DFT results

## Nd$_2$NiMnO$_6$ (P2$_1$/c)
r2SCAN+U results
volume per atom: 11.4 Å³/atom